First-principles data

When a sheet of TiPt2S2Se4 [Cm] (1 layer) is calculated with PBE+D3(BJ), the cleavage energy is 0.53 J/m².

When the cubic cadmium(II) telluride(110) surface (slab thickness = 7.0 Å) is calculated with LDA (remark: doubtful: it includes the strain energy of another functional's geometry), the surface formation energy is 0.36 J/m².